DFT results

formula & method & remark & thermodynamic threshold energy at 0 K [eV] \\
\hline
the gas-phase dissociative ionization e⁻ + Hf(CH2tBu)Cl3 → HfCl3 + CH2tBu⁺ (rearranged) + 2 e⁻ & PBE0-D3(BJ)//ωB97X-D3(BJ) & not checked against measurements & 9.61 \\